Calculated properties

Ga$_2$Al$_2$SbAs$_3$ (Amm2), neutral missing As atom ($\mathrm{v_{As}}$) (site 2 of 2), 48-site supercell, all Δμ = 0 relative to the elemental phases by r2SCAN => defect formation energy 4.11 eV
SnPbGe$_2$Se$_4$ (Pm), neutral missing Ge atom ($\mathrm{v_{Ge}}$) (site 1 of 2), 32-site supercell, all Δμ = 0 relative to the elemental phases by r²SCAN+rVV10 (remark: doubtful: it includes the strain energy of another functional's geometry) => defect formation energy 1.58 eV
CuAu-ordered GaAlAs$_2$ (P$\bar{4}$m2), neutral Cu interstitial ($\mathrm{Cu_{i}}$), 32-site supercell, all Δμ = 0 relative to the elemental phases by MACE-MPA-0+D3(BJ) (machine-learned potential) => defect formation energy 1.20 eV
InGaNAs (P3m1), neutral As vacancy, 36-atom cell, from the pure elements by LDA (remark: doubtful: it includes the strain energy of another functional's geometry) => defect formation energy 2.19 eV
PbTiO2S (P4mm), neutral Ti-on-Pb antisite, 30-atom cell, from the pure elements by PBE => defect formation energy -2.13 eV
Ga$_4$Al$_2$N$_5$P (P3m1), neutral missing Ga atom ($\mathrm{v_{Ga}}$) (site 4 of 4), 36-site supercell, all Δμ = 0 relative to the elemental phases by PBEsol (remark: doubtful: it includes the strain energy of another functional's geometry) => defect formation energy 5.89 eV
Ba$_2$ZrTiO$_6$ (Fm$\bar{3}$m), neutral missing Ba atom ($\mathrm{v_{Ba}}$), 40-site supercell, all Δμ = 0 relative to the elemental phases by r2SCAN => defect formation energy 9.67 eV
orthorhombic PdSe2 (Pbca), neutral Se vacancy, 24-atom cell, Pd-rich by optB88-vdW (remark: doubtful: it includes the strain energy of another functional's geometry) => defect formation energy 0.87 eV
ZnCdTe$_2$ (R3m), neutral missing Te atom ($\mathrm{v_{Te}}$) (next to 1 Cd and 3 Zn), 28-site supercell, all Δμ = 0 relative to the elemental phases by PBE => defect formation energy 2.49 eV
WMoS3Se (P3m1), neutral Se-on-Mo antisite, 24-atom cell, from the pure elements by PET-OMat-S+D3(BJ) (machine-learned potential) => defect formation energy 5.32 eV
manganese molybdate (MnMoO$_4$) (P2/c), neutral Mn-on-Mo antisite ($\mathrm{Mn_{Mo}}$), 24-site supercell, all Δμ = 0 relative to the elemental phases by r2SCAN (remark: not the ground state) => defect formation energy -0.32 eV
α-tantalum hemicarbide (P$\bar{3}$m1), neutral missing Ta atom ($\mathrm{v_{Ta}}$), 27-site supercell, μ_C at the C-rich limit by r2SCAN (remark: doubtful) => defect formation energy 4.16 eV
Nb$_2$SC MAX phase, neutral C-on-S antisite ($\mathrm{C_{S}}$), 32-site supercell, all Δμ = 0 relative to the elemental phases by PBEsol => defect formation energy 2.03 eV
aluminum nitride (AlN), neutral native Al interstitial ($\mathrm{Al_{i}}$), 48-site supercell, μ_Al at the Al-rich limit by LDA (remark: doubtful: it includes the strain energy of another functional's geometry) => defect formation energy 8.60 eV
NbMoS2Se2 (P-6m2), neutral Nb-on-Mo antisite, 24-atom cell, from the pure elements by MACE-MPA-0 (machine-learned potential) (remark: doubtful: it includes the strain energy of another functional's geometry) => defect formation energy -0.37 eV
α-germanium selenide, neutral missing Ge atom ($\mathrm{v_{Ge}}$), 32-site supercell, μ_Se at the Se-rich limit by rev-vdW-DF2 => defect formation energy 0.99 eV
tungsten diselenide (WSe$_2$), neutral missing Se atom ($\mathrm{v_{Se}}$) in a sheet, 36-site supercell, μ_W at the W-rich limit by WC (remark: doubtful: it includes the strain energy of another functional's geometry) => defect formation energy 1.96 eV
CuAlSSe (Cm), neutral S vacancy, under -2.25% of biaxial strain in the (11-20) plane (on the ordered crystal's own axes), 36-atom cell, from the pure elements by PBEsol (remark: doubtful: it includes the strain energy of another functional's geometry) => defect formation energy 2.45 eV
MoAsI (P6$_3$mc), neutral Mo-on-I antisite ($\mathrm{Mo_{I}}$), 24-site supercell, all Δμ = 0 relative to the elemental phases by rev-vdW-DF2 => defect formation energy 3.70 eV
Zn$_6$S$_5$Se (Cm), neutral H interstitial ($\mathrm{H_{i}}$), 24-site supercell, all Δμ = 0 relative to the elemental phases by PBEsol (remark: doubtful: it includes the strain energy of another functional's geometry) => defect formation energy 2.09 eV
WMoSi$_2$C$_4$ (P3m1), neutral missing C atom ($\mathrm{v_{C}}$) (next to 3 Mo and 1 Si), 32-site supercell, all Δμ = 0 relative to the elemental phases by PBEsol => defect formation energy 0.73 eV
Al$_5$P$_4$As (R3m), neutral missing Al atom ($\mathrm{v_{Al}}$) (site 3 of 5), 70-site supercell, all Δμ = 0 relative to the elemental phases by PBE+D3 (remark: doubtful: it includes the strain energy of another functional's geometry) => defect formation energy 5.21 eV
Al$_2$Cu (P$\bar{3}$m1), neutral C interstitial ($\mathrm{C_{i}}$), 27-site supercell, μ_Cu at the Cu-rich limit by LAK (remark: doubtful: it includes the strain energy of another functional's geometry) => defect formation energy 1.88 eV
Ge$_{15}$Si (P3m1), neutral missing Ge atom ($\mathrm{v_{Ge}}$) (site 6 of 15), 48-site supercell, μ_Si at the Si-rich limit by PET-OMat-S (machine-learned potential) => defect formation energy 2.65 eV